Computed values

When interstitial Zn near a-SiO2 on a-InGaZnO4, model 2 (depth of 0.7 Å in amorphous SiO2 from interface 1, 4 O neighbor(s) in charge state +2, 4 O neighbor(s) in charge state 0) is calculated with TASK (remark: one site in one model; includes a wider rearrangement of the stack; not converged with the cell's size; the same calculation in HSE06 missed its lab check), the +2/0 CTL referenced to the VBM of amorphous InGaZnO4 is 1.41 eV.
When a Ga vacancy with added 2 H near the interface of amorphous Al2O3 on amorphous InGaZnO4 (2.2 Å into the amorphous InGaZnO4 from interface 1) is calculated with TASK (remark: one site in one model; a metastable level in HSE06; the glass itself may hold the carrier; the passivant doesn't stay bonded at the defect; includes a wider rearrangement of the stack; an unsure charge correction; a broken-symmetry spin state; the same calculation in HSE06 missed its lab check), the +5/+4 CTL referenced to the VBM of amorphous InGaZnO4 is 0.39 eV.